Computed values

With LDA (VWN), we obtain for TiMo2Al (P4/mmm) a DOS within ~0.2 eV of E_F of 0.707 states/eV per atom and a mean magnitude of the group velocity on the Fermi surface of 3.883 10⁵ m/s.
With DFT-r2SCAN, we obtain for Pt (Fm-3m) (at 5 GPa) a DOS within ~0.2 eV of E_F of 1.711 states/eV per atom and a mean magnitude of the group velocity on the Fermi surface of 4.378 10⁵ m/s.
Calculations on NbSiAs (#129) ((001) biaxial strain, ε = -3.6%) with DFT (LDA) yield a DOS within ~0.2 eV of E_F of 0.184 states/eV per atom.
With DFT-r2SCAN, we obtain for AlCu (P4/nmm) a DOS within ~0.2 eV of E_F of 0.229 states/eV per atom and a mean magnitude of the group velocity on the Fermi surface of 9.336 10⁵ m/s.